- tungsten silicide (WSi2) (I4/mmm), Li solute, chemical-potential range limited by precipitation of the pure elements or by vacancies forming spontaneously, without other compounds as competing phases: optB86b-vdW on r2SCAN geometries (remark: the same calculation in r2SCAN missed its lab check; may not be converged with the cell's size; this route is in doubt) equilibrium activation energy of diffusion by Si vacancies, from its most stable site (W-rich) 2.27 eV, equilibrium activation energy of diffusion by Si vacancies, from its most stable site (Si-rich) 2.73 eV
- Si (Fd-3m), In on Si's site at the perfect 60° dislocation, Burgers vector 1/2⟨110⟩, line along ⟨110⟩, glide plane (111), core structure: glide set, with a 5/7 ring and its core atoms paired along the line, one defect per 15.4 Å of line: r2SCAN (remark: not checked against measurements) transition level above the bulk valence band (0/-1, in the bulk) 0.07 eV
- non-crystalline SiO2, reaction Si-O + HCl → Si-Cl + H-O of one molecule with one Si-O bond, one bond selected for low ETS, r = 1.62 Å, CN(attacked Si) = 4 O, CN(leaving O) = 2 Si, θ(Si–O–Si) = 128°: r2SCAN+rVV10 (remark: barely checked against measurements; a learned potential made the glass; probably about 0.2 eV too low, to judge by coupled cluster on molecules; the highest of 2 saddles; a higher saddle may lie on the way) transition-state energy (relative to the free gas and the empty glass) 0.68 eV, activation barrier (from the molecule's lowest state beside the bond) 1.02 eV
- 4H-carborundum, Ir-on-Si substitution (Ir_{Si}), 4H structure, h site of the Si sublattice, defect charge +1, 1 × 10^20 defects per cm³, scattering by free carriers omitted: r2SCAN + T-matrix and Boltzmann transport (remark: this method missed its lab check on dopants that give free carriers) mean phonon-defect scattering rate from the mass change alone (2 THz) 4.0 ns⁻¹, mean phonon-defect scattering rate from the mass change alone (3 THz) 50 ns⁻¹, mean phonon-defect scattering rate from the mass change alone (4 THz) 730 ns⁻¹, mean phonon-defect scattering rate from the mass change alone (6 THz) 140 ns⁻¹, mean phonon-defect scattering rate from the mass change alone (8 THz) 63 ns⁻¹, mean phonon-defect scattering rate from the mass change alone (12 THz) 68 ns⁻¹
- amorphous Ga2O3 (a-Ga2O3), Ga atom (with a share of the trapped electrons; neighbours O at 1.93, 1.93 and 1.94 Å; nearest metal Ga at 2.46 Å; 1.14 Å from the defect) at an O vacancy (charge 0; the missing O was bonded to 3 Ga; nearest metals Ga at 1.1 Å, Ga at 1.7 Å, Ga at 2.6 Å, Ga at 3.1 Å and Ga at 3.5 Å): HSE06 on r2SCAN geometries (remark: such values missed their lab check; a learned potential made the glass) quadrupole coupling C_Q of ⁷¹Ga -17.1 MHz, field-gradient asymmetry η 0.52
- wurtzite-structure Ga0.75Sc0.25N with 16.7% of its cation sites occupied by Al, no applied stress, one quasirandom Ga28Sc12Al8N48 supercell, lowest-energy route found for polarity inversion of 48 f.u., path unconstrained: HSE06 on r2SCAN+rVV10 geometries (remark: not checked against measurements) switching barrier 83.3 meV per formula unit
- GaN(0001) with every outermost Ga singly capped (OH:H2O = 3:1), following OH → Cl ligand exchange at 8.6 nm⁻², removal of one surface atom as GaCl3(g), 1.05 nm² slab cell: rev-vdW-DF2//r2SCAN+rVV10 (remark: not checked against measurements; a rebuilt layer, which a real surface needn't reach; an upper bound; the polar slab has an unscreened field; the starting surface has a lower form) removal energy (at the easiest site found, with any ligands taken from the surface) 2.56 eV
- 2H-aluminium nitride, H interstitial (H_{i}), net spin moment: 0 μB for charge +1, 1 μB for charge 0, metastable defect configuration for charge 0: DD-r2SCAN + one-dimensional multiphonon theory with HSE06 coupling (remark: one charge is never the lowest (negative U); from an extrapolated curve; near or past the s-wave limit, so it only shows fast capture; such values missed their lab check badly, and real capture can be far faster) direct multiphonon capture cross-section at 300 K (electron capture at charge +1) 1.2e-12 cm²
- amorphous ternary oxide containing indium and gallium in a mole ratio of 3 to 1, In atom (bonded to 6 O; 3.42 Å from the defect) at an O vacancy holding one H (charge +1; as H on metal; the missing O was bonded to 4 In; nearest metals In at 2.0 Å, In at 2.4 Å, In at 2.5 Å, In at 2.6 Å and In at 3.2 Å): r2SCAN (remark: such values missed their lab check, which had only other elements; a learned potential made the glass) quadrupole coupling C_Q of ¹¹⁵In 199 MHz, field-gradient asymmetry η 0.29
- the gas-phase ion-pair formation e⁻ + InMe(NEtMe) → In(NEtMe)⁺ + CH3⁻ + e⁻: CCSD(T)//ωB97X-D3(BJ) (remark: not checked against measurements) thermochemical threshold energy at 0 K 7.60 eV
- adsorbate-free Ir(111), etch step HF(g) → F (on 1 Ir) + H (on 1 Ir) (HF breaking its H-F bond), 1.02 nm² slab cell: transition-state theory on rev-vdW-DF2//r2SCAN+rVV10 (remark: not checked against measurements) log10 of the rate of crossing the barrier in s⁻¹ (from the gas at 1 Torr, per free site, 25 °C) -2.1, log10 of the rate of crossing the barrier in s⁻¹ (from the gas at 1 Torr, per free site, 250 °C) 0.1, log10 of the rate of crossing the barrier in s⁻¹ (from the gas at 1 Torr, per free site, 600 °C) 1.4, log10 of the rate constant of crossing the barrier in s⁻¹ (from the adsorbed state, 25 °C) 4.4
- gaseous SnMe3(hfac), hfac: hexafluoroacetylacetonato: PBE0-D3(BJ) dipole moment 3.20 D, HOMO energy -7.63 eV, calculated HOMO-LUMO gap 5.23 eV, zero-point energy 459.9 kJ/mol, standard entropy at 298 K 640 J/(mol K), harmonic wavenumber of the strongest infrared band 1287 cm-1
- 91° asymmetrical (9 -1 2)//(0 1 -5) boundary in C11b-structured MoSi2: r2SCAN (remark: not checked against measurements) grain boundary energy 2.23 J/m²
- interstitial O2 molecule in amorphous In-Ga-Zn oxide (In:Ga:Zn = 2:1:2), in the configuration beside a void that for defect charge 0 is triplet-state O2, one oxygen atom having a 2.45 Å bond to zinc and the other no bond to a metal: r2SCAN (remark: a learned potential made the glass; not checked against measurements, and a related check on crystals missed; one site in one model; includes a lasting rearrangement of the glass) transition level below conduction band (0/-2) 0.22 eV, transition level below conduction band (0/-1) 0.33 eV
- amorphous ternary oxide containing indium and gallium in a mole ratio of 2 to 1, O atom (bonded to 1 In and 3 Ga; 3.96 Å from the defect) at interstitial H (charge -1; as H on metal; nearest metals In at 1.9 Å, In at 1.9 Å, Ga at 2.5 Å, Ga at 2.6 Å and In at 3.2 Å): LAK on r2SCAN geometries (remark: such values missed their lab check; a learned potential made the glass; usually not the lowest form at this charge; includes a lasting rearrangement of the glass) quadrupole coupling C_Q of ¹⁷O 1.38 MHz
- H-covered GaP(001)-2×2, reaction InCH3(g) → InCH3* (adsorption of a growth species), one H on each dimer, 1.18 nm² cell: rev-vdW-DF2//r2SCAN+rVV10 (remark: not checked against measurements) adsorption energy (negative if bound) -0.72 eV
- Ge-doped polar orthorhombic (Pca2_1) Hf0.5Zr0.5O2 with Ge on 3.12% of the cation sites and uncompensated vacancies on 1.56% of the O sites, zero stress, single Zr16Hf15GeO63 SQS, single domain, axis 1 ∥ long axis, axis 3 ∥ P (fluorite reference): PBEsol (remark: not checked against measurements) piezoelectric constant d33 -2.7 pm/V, piezoelectric constant d31 -2.4 pm/V, piezoelectric constant d32 -2.7 pm/V, piezoelectric constant d15 -5.1 pm/V, piezoelectric constant d24 8.6 pm/V, piezoelectric constant d33,f of a clamped film (along c) -4.31 pm/V
- bare tungsten(110), (cyclopentadienyl)tris(dimethylamido)hafnium adsorbed on a full inhibitor layer of trichloro(propyl)silane (bound by Si(nPr)Cl3 → SiC3H7* + 3 Cl*; 1.3 per nm²), less one molecule per cell,, in-plane cell area 1.48 nm²: rev-vdW-DF2//r2SCAN+rVV10 (remark: not checked against measurements; the inhibitors move aside, over an unknown barrier) molecular adsorption energy (negative if bound) -2.72 eV
- Ar–K pair (neutral atoms, isolated), pair energy minus the sum of the isolated-atom energies, lowest state found: scalar-relativistic PBE0 (remark: not checked against measurements) interaction energy (2.8 Å apart) 0.258 eV, interaction energy (3 Å apart) 0.148 eV, interaction energy (3.25 Å apart) 0.082 eV, interaction energy (3.5 Å apart) 0.049 eV
- cubic gallium monoarsenide, antisite Ga on the As sublattice (Ga_{As}), charge -1, spin 1/2, about C3v symmetry, nucleus: As with 4 Ga at 2.44 to 2.48 Å, 3.95 Å from the atom with the most spin, mean of 3 alike: DD-PBE0 on HSE06 geometries quadrupole coupling eQVzz/h of ⁷⁵As -15.6 MHz, net spin on the atom (in its Voronoi cell) 0.036 electrons
- polar orthorhombic HfO2 (space group 29) with cation-site Ba at 6.25% and compensating O vacancies on 3.12% of the O sublattice, (001) film with εxx = εyy = +2% in the film plane, one quasirandom Hf30Ba2O62 supercell, monodomain, index 1 for the long axis, index 3 for the polarization direction relative to fluorite: r2SCAN (remark: not checked against measurements) elastic constant C44 76 GPa, elastic constant C55 45 GPa, elastic constant C66 72 GPa
- InF3(01-12) surface, top In atom (originally bonded to 6 F) carrying 1 I (the surface has 1 F fewer), 1.17 nm² slab cell: r2SCAN+rVV10 Bader charge of the In atom 2.08 e, outward displacement of the In atom 0.09 Å, length of the In atom's shortest bond to the surface 2.07 Å, number of the In atom's remaining bonds to the surface 5
- nickel disilicide (NiSi2) (Fm-3m), Cu-on-Ni substitution (Cu_{Ni}): PBEsol (remark: not checked against measurements; the real crystal may never be dilute in its defects) formation energy relative to that of Cu's most stable site (extreme Ni-rich limit, where a native defect costs no energy) 1.49 eV, formation energy relative to that of Cu's most stable site (extreme Si-rich limit, where a native defect costs no energy) 0.00 eV, formation energy relative to that of Cu's most stable site (chemical potentials midway between their two extremes) 0.43 eV
- (110) surface of molybdenum with a 2×1 superstructure of oxygen in threefold hollows at half-monolayer coverage, Cl atom (bonded to 3 Mo of the surface; one of 2 alike) of reacted Cl2 (split into 2 × Cl (on Mo)), θ = 0.89 nm⁻²: r2SCAN+rVV10 (remark: other products may be lower) shortest bond length Cl-Mo (to the surface) 2.48 Å, longest bond length Cl-Mo (to the surface) 2.65 Å, height above the adsorbate-free surface's top heavy atom 0.8 Å
- transition state in the aqueous cleavage of the Si-Si bond of SiH2(OH)-SiH2BH3⁻ (a cluster model of boron-doped silicon) by water, 3 further explicit waters, in pure water, direct path with no adduct; at this point: Si-O forms, Si-Si breaks and 4 H transfers: B3LYP-D4/C-PCM Si-Si distance (bond to the leaving group) 3.066 Å, magnitude of the imaginary frequency 230 cm-1, Si-O distance (forming bond) 1.688 Å, angle between the forming bond and the bond to the leaving group 80 degrees
- non-crystalline In–Ga–Zn oxide with [In]:[Ga]:[Zn] = 1:3:2, O atom (bonded to 1 Ga and 3 Zn at 1.87 to 2.15 Å), defect-free, melt-quenched sample 1: r2SCAN with semicore states (remark: such values missed their lab check; a learned potential made the glass) quadrupole coupling C_Q of ¹⁷O -3.04 MHz
- β-Si3N4(0001) with 6.0 NH2 and 6.0 NH per nm², band of the antisymmetric N-H stretch of weakly hydrogen-bonded NH2 bonded to Si (4 modes per cell) at the reacting site before the step N-H* + SiMe3(NMe2) → N-SiMe2(NMe2)* + CH4, 1.5 nm² cell: PBEsol (remark: not checked against measurements; rough, from few k-points) infrared intensity (per cell, summed over both in-plane directions) 150 km/mol
- aluminium (Al) (Fm-3m), step running along the [011] direction on the (100) facet, unreconstructed, monatomic step, from vicinal (5 -1 1), terrace width 7.1 Å: PBEsol (remark: such dipoles came out smaller than the few measured ones) step dipole moment per period (positive if it lowers the work function) 0.041 D
- threefold-coordinated N with a dangling bond (bonded to two Si and one Ga) near Si3N4/GaN interfaces on polar GaN faces, 1.3 Å into the amorphous Si3N4 from interface 1, the Ga face, (0001), of GaN against Si3N4, total charge +1, reaction: N-H + H on an anion → bare N + H2: r2SCAN (remark: one path at one site in one model; more than one step, with one saddle converged; a lower spin state wasn't relaxed; no saddle lies above both ends; only H's modes are counted, with one too many at the saddle; not checked against measurements) zero-point correction to the forward barrier (with hydrogen) -0.240 eV, zero-point correction to the forward barrier (with deuterium) -0.170 eV, zero-point correction to the reverse barrier (with hydrogen) -0.042 eV, zero-point correction to the reverse barrier (with deuterium) -0.030 eV, zero-point correction to the reaction energy (with hydrogen) -0.198 eV, zero-point correction to the reaction energy (with deuterium) -0.140 eV
- c-boron nitride, Co hopping between interstitial positions, path: the lowest for long-range travel, charge 0: HSE06 (remark: not checked against measurements) migration barrier 0.80 eV
- the gas-phase dissociation InCl3(NCMe)⁻ (in loosely held pieces) → InCl2(NCMe)⁻ (as loosely held pieces) + Cl, NCMe: acetonitrile: ωB97M-V//ωB97X-D3(BJ) (remark: not checked against measurements) dissociation energy at 0 K 2.77 eV
- ZnEt2 adsorbed on fluorinated monoclinic HfO2(-111), with 18.3 F per nm², 0.76 intact molecules per nm²: RPA@PBEsol//r2SCAN+rVV10 (remark: not checked against measurements; the surface is metastable, as it has a lower form; a bond of the surface opens) adsorption energy (negative if bound) -0.45 eV